According to DFT-LDA, Si:Hf0.5Zr0.5O2, tetragonal P42/nmc, 3.12% cation-site substitution with 3.12% O-site vacancies that are not charge-compensated (no applied stress, one SQS realization with cell contents Zr16Hf15SiO62) (remark: the same calculation in r2SCAN+rVV10 missed its lab check) has a mean static permittivity (at fixed strain) of 38.1, a lowest principal static permittivity (at fixed strain) of 23.6, a middle principal static permittivity (at fixed strain) of 44.6 and a highest principal static permittivity (at fixed strain) of 46.2.
According to DFT-LDA, tetragonal ZrO2:Ce (P42/nmc, Ce at 6.25% of cations) (polar-phase (001) in-plane lattice, ε_∥ = 0%, this phase in its lowest-energy epitaxial orientation, single quasirandom Zr30Ce2O64 supercell) (remark: the same calculation in r2SCAN+rVV10 missed its lab check) has a mean static permittivity (at fixed strain) of 44.4, a static permittivity normal to the film (at fixed strain, with its fourfold axis in the film's plane) of 55.1, a lowest principal static permittivity (at fixed strain) of 20.8, a middle principal static permittivity (at fixed strain) of 55.1 and a highest principal static permittivity (at fixed strain) of 57.1.
According to r²SCAN+rVV10, tetragonal (P42/nmc) ZrO2:Gd with Gd at a cation-site fraction of 18.8% and compensating V_O at an O-site fraction of 4.69% (no applied stress, one SQS realization with cell contents Zr26Gd6O61) (remark: this method missed its lab check; the tetragonal cell is distorted, and is tetragonal only on average; nearer to cubic than to tetragonal) has a mean static permittivity (at fixed strain) of 35.3, a lowest principal static permittivity (at fixed strain) of 31.3, a middle principal static permittivity (at fixed strain) of 36.6 and a highest principal static permittivity (at fixed strain) of 38.2.
At the DFT-LDA level, an anatase TiO2 supercell of 8 formula units with 2 Ti replaced by Dy and 1 O vacancy (lowest-energy config. found, stress = 0, SG P1, ideal anatase axes, a ≤ b, single domain, const. strain, T = 0 K) (remark: the same calculation in r2SCAN+rVV10 missed its lab check; the anatase cell is probably only metastable; the anatase cell is partly reconstructed) shows a mean static permittivity of 20.0, a static permittivity along a of 16.4, a static permittivity along b of 23.5 and a static permittivity along c of 20.1.
At the DFT (PBEsol) level, rutile-phase TiO2 containing 1 Al in place of Ti and 1 F in place of O per 8 formula units (lowest-energy config. found, (001) film, 0% biaxial strain, SG Cm, ideal rutile axes a ≤ b, single-domain, 0 K, const. strain) (remark: the same calculation in r2SCAN+rVV10 missed its lab check; the cell is polar, so this may be a frozen ferroelectric's response; undoped rutile TiO2 comes out much too soft) shows a mean static permittivity of 112, a static permittivity normal to the film of 169, a static permittivity along a of 83.8, a static permittivity along b of 83.8 and a static permittivity along c of 168.
At the DFT (PBEsol) level, ferroelectric Pca21-phase ZrO2 with uncompensated V_O (3.12% of O sites) (-2% biaxially strained (001) film, modeled with a cell of Zr32O62) (remark: not checked against measurements) shows a mean static permittivity (at fixed strain) of 24.7, a static permittivity normal to the film (at fixed strain) of 26.4, a mean optical permittivity of 6.08, a static permittivity along the long axis a (at fixed strain) of 21.7, a static permittivity along b (at fixed strain) of 26.2 and a static permittivity along the polar axis c (at fixed strain) of 26.4.
At the r2SCAN meta-GGA level, tetragonal Hf0.5Zr0.5O2 (P42/nmc) whose cation sites are 12.5% Al and 6.25% Si and whose O sites are 3.12% vacant for charge compensation (no applied stress, one SQS realization with cell contents Hf13Zr13Al4Si2O62) (remark: the same calculation in r2SCAN+rVV10 missed its lab check; the tetragonal cell is distorted, and is tetragonal only on average; linear only in small fields) shows a mean static permittivity (at fixed strain) of 24.5, a lowest principal static permittivity (at fixed strain) of 19.5, a middle principal static permittivity (at fixed strain) of 26.1 and a highest principal static permittivity (at fixed strain) of 28.1.
At the DFT-LDA level, tetragonal ZrO2 in P42/nmc with Al at 6.25% of the cation sites, compensating O vacancies at 1.56% and non-compensating O vacancies at 1.56% of the O sites (no applied stress, one SQS realization with cell contents Zr30Al2O62) (remark: the same calculation in r2SCAN+rVV10 missed its lab check) shows a mean static permittivity (at fixed strain) of 37.4, a lowest principal static permittivity (at fixed strain) of 22.2, a middle principal static permittivity (at fixed strain) of 42.7 and a highest principal static permittivity (at fixed strain) of 47.3.
At the HSE06 hybrid DFT level, monoclinic (P21/c) HfO2 with Sc on 6.25% of the cation sites, compensating vacancies on 1.56% of the O sites and uncompensated vacancies on 3.12% of the O sites (stress-free, one quasi-random Hf30Sc2O61 cell) (remark: not checked against measurements) shows a mean static permittivity (at fixed strain) of 17.0, a mean optical permittivity of 4.57, a lowest principal static permittivity (at fixed strain) of 14.6, a middle principal static permittivity (at fixed strain) of 17.4 and a highest principal static permittivity (at fixed strain) of 19.1.
According to DFT-LDA, ZrO2 (polar orthorhombic Pca2₁) doped with Be on 6.25% of the cation sublattice and charge-balanced by vacancies on 3.12% of O sites (no applied stress, one SQS realization with cell contents Zr30Be2O62) has a mean static permittivity (at fixed strain) of 22.8, a static permittivity along the long axis a (at fixed strain) of 20.1, a static permittivity along b (at fixed strain) of 24.2 and a static permittivity along the polar axis c (at fixed strain) of 24.2.
According to r²SCAN+rVV10 with PBEsol's Born charges and ε∞, rutile TiO2–ZrO2 with (101) superlattice ordering (P21/c, 2:1 cation planes per period, zero-stress geometry, ideal rutile frame, monodomain, fixed strain, 0 K) (remark: this method missed its lab check; the rutile cell can't hold a distortion that may lower it; undoped rutile TiO2 comes out much too soft) has a mean static permittivity of 109, a static permittivity normal to the layers of 94.3, a static permittivity along a of 73.7, a static permittivity along b of 148 and a static permittivity along c of 107.
According to DFT-LDA, polar orthorhombic Hf0.5Zr0.5O2 (space group Pca2_1) with 6.25% of the cations replaced by Al and 3.12% by W (no applied stress, one SQS realization with cell contents Zr15Hf14Al2WO64) has a mean static permittivity (at fixed strain) of 23.6, a static permittivity along the long axis a (at fixed strain) of 19.8, a static permittivity along b (at fixed strain) of 25.9 and a static permittivity along the polar axis c (at fixed strain) of 25.1.